Computed values

Crystal	System	Functional	Remark	Defect level (+1/0) above E_V of germanium [eV]	E_C − E_t (+1/0, Ge) [eV]	ε(+1/0) − E_VBM, a-GeO2 [eV]	E_CBM(a-GeO2) − ε(+1/0) [eV]
a Ge dangling bond (backed by three Ge) near the interface of GeO2 on Ge(001) (model 2)	0.0 Å into the Ge from interface 2	DFT-HSE06	one site in one model; one charge is only metastable; this method failed its lab check on Si and SiC	-0.37	1.03	2.98	2.21